Simulation summary

delafossite ScCuO2 in R-3m, As substituting for O, 7.14% As | LDA+U | net spin magnetisation per cell: 1 μ_B | largest on-site spin moment: 0.246 μ_B
Na2ZrTeO6 in R-3, No. 148, vanadium-on-zirconium substitution, substituted fraction x = 1/4 | MGGAC | net spin magnetisation per cell: 1.001 μ_B | largest on-site spin moment: 1.070 μ_B
CoGa2S4 in I-4, No. 82, indium-on-cobalt substitution (In_Co), with 12.5% indium | mBEEF | net spin magnetisation per cell: 20 μ_B | largest on-site spin moment: 2.411 μ_B
CoSb2O6 in P-31m, No. 162, neutral antimony vacancy (V_Sb), 27-site supercell | WC (remark: not the ground state; doubtful: the moment doesn't fit the electron count, so bands are partly filled on this k-mesh) | net spin magnetisation per cell: 10.44 μ_B | largest on-site spin moment: 2.285 μ_B
MgLa2MnO6 in R-3, No. 148, lithium-on-magnesium substitution (Li_Mg), substituted fraction x = 1/4 | DFT (r2SCAN) | net spin magnetisation per cell: 11 μ_B | largest on-site spin moment: 2.528 μ_B
ScBi2S4Br in C2/m, No. 12, tellurium-on-bromine substitution (Te_Br), substituted fraction x = 1/6 | SCAN+rVV10 | net spin magnetisation per cell: 1.006 μ_B | largest on-site spin moment: 0.449 μ_B
BaMnZnSe3 in Cmcm, No. 63 | PBE0 | net spin magnetisation per cell: 30 μ_B | largest on-site spin moment: 4.675 μ_B
Ag2Al2S3Se in C2, No. 5, antimony-on-sulfur substitution (Sb_S) (site 1 of 2), substituted fraction x = 1/12 | DFT (LDA) (remark: doubtful) | net spin magnetisation per cell: 0.003 μ_B | largest on-site spin moment: 0.000 μ_B
NaMoTl2F6 in Fm-3m, No. 225, tin-on-thallium substitution (Sn_Tl), substituted fraction x = 1/8 | HLE16 | net spin magnetisation per cell: 13 μ_B | largest on-site spin moment: 3.058 μ_B
Hf2Fe3Sn in P63/mmc, No. 194, neutral iron vacancy (V_Fe), 36-site supercell | mBEEF (remark: doubtful) | net spin magnetisation per cell: 25.69 μ_B
Ca2SnO4 in Pbam, No. 55, phosphorus-on-oxygen substitution (P_O) (4-fold site), substituted fraction x = 1/16 | AM05 | net spin magnetisation per cell: 1 μ_B | largest on-site spin moment: 0.667 μ_B
Ni3Sb4O6F6 in I-43m, S substituting for O, 1 in 12 | DFT (r2SCAN) (remark: not the ground state) | net spin magnetisation per cell: 12 μ_B | largest on-site spin moment: 1.760 μ_B
stannite-type Ag2ZnSnS4, chromium-on-silver substitution (Cr_Ag), with 25% chromium | DFT (r2SCAN) | net spin magnetisation per cell: 4.942 μ_B | largest on-site spin moment: 3.821 μ_B
Ca2LaTaO6 in R-3, No. 148, zirconium-on-tantalum substitution (Zr_Ta), substituted fraction x = 1/7 | r2SCAN+D3(BJ)-ATM | net spin magnetisation per cell: 1 μ_B | largest on-site spin moment: 0.093 μ_B
Cs2NaIrCl6 in P-3m1, Se substituting for Cl, 1 in 18 | DFT (r2SCAN) | net spin magnetisation per cell: 1 μ_B | largest on-site spin moment: 0.398 μ_B
Ag2AuGaF6 in C2/m, neutral Cu interstitial, 30-atom cell | SOGGA | net spin magnetisation per cell: 1 μ_B | largest on-site spin moment: 0.384 μ_B